First-principles data

rhombohedral Nb₆TaP₇ [R3̄m, No. 166] | AM05 | computed band gap: 0.00 eV